Q: What does r2SCAN give for Fe3Ni4 (Immm)?
A: The single-crystal elastic constant C44 is 131 GPa, the single-crystal elastic constant C55 is 42.5 GPa and the single-crystal elastic constant C66 is 107 GPa.